{"formula": "ScIn2GaN4", "sg": "R-3m", "case": "(11-20) slab, 4.8 Å film", "xc": "DFT (r2SCAN)", "remark": "doubtful: it includes the strain energy of another functional's geometry", "γ_surf [J m-2]": 2.20}
{"formula": "B4 MgSe", "case": "(11-20) slab, 10.5 Å film", "xc": "PW91", "ionization potential (IP) [eV]": 6.31}
{"formula": "NiCuAl", "sg": "Imm2", "case": "(110) slab, 10.5 Å film", "xc": "DFT (LDA)", "remark": "doubtful: it includes the strain energy of another functional's geometry", "γ_surf [J m-2]": 1.77}
{"formula": "NiAs-type VP", "sg": "P63/mmc", "case": "(11-20) slab, 11.0 Å film", "xc": "DFT-PBE", "DOS within ~0.2 eV of E_F [states/eV per atom]": 0.896}
{"formula": "Ge-IV", "case": "(110) slab, 9.8 Å film, hydrogen-capped", "xc": "DFT (r2SCAN)", "surface energy γ relative to the bulk crystal and gas-phase H2 [J m-2]": 0.338}
{"formula": "ScIn2AlN4", "sg": "Pmmm", "xc": "DFT-PBE", "shear modulus (VRH average) [GPa]": 108.8, "E_Hill [GPa]": 273.2, "maximum zone-centre vibrational frequency of the computational cell [cm-1]": 614.0}
{"formula": "rutile IrO2", "case": "(001) slab, 6.4 Å film", "xc": "MACE-MPA-0 (machine-learned potential)", "γ_surf [J m-2]": 2.04}
{"formula": "Sc2AgAl", "sg": "Fm-3m", "xc": "SevenNet-l3i5 (machine-learned potential)", "cell volume per atom [Å3/atom]": 20.4}
{"formula": "Hf4ZrSe10", "sg": "C2/m", "case": "sheet, 2 layers", "xc": "vdW-DF-C09", "ionization potential (IP) [eV]": 5.68}
{"formula": "Y2PF3", "sg": "Cmmm", "case": "v(F)^0 (site 1 of 2), 24-atom cell", "xc": "HSE03", "remark": "doubtful: a missing or small moment may come from starting with too little spin, or none", "net magnetic moment of the simulation cell (spin only) [Bohr magnetons]": 0.000, "largest single-site spin moment (m_max) [Bohr magnetons]": 0.000}
{"formula": "ScN", "case": "(001) film, about 9 Å thick, with Y for the outermost Sc", "xc": "HSEsol", "EA [eV]": 1.85}
{"formula": "AlHfN2F", "sg": "P-6m2", "case": "(11-20) slab, 10.0 Å film", "xc": "PET-MAD-S 1.6 (machine-learned potential)", "γ_surf [J m-2]": 1.28}